crystal & space group & functional & theoretical E$_{g}$ (direct) [eV] & harmonic average of the effective mass of holes over crystal directions [m_e] \\
\hline
SrGe2S3 & P-3m1 & HSE06 & 1.452 & 0.283 \\